Computed values

Sr3Ta6Si4O26 (space group P-62m), Si vacancy, in the growth that favours it most
functional: r2SCAN with HSE06 band edges
charge-state -3 formation energy (E_F at the VB maximum): 12.63 eV
charge-state -4 formation energy (E_F at the VB maximum): 15.11 eV

monoclinic YCo3O6(10-1) surface (space group C2/m, monoclinic), outermost layer 3 O, subsurface YCo3, from the bulk band edges
functional: r2SCAN+U
E_vac − E_VBM: 5.85 eV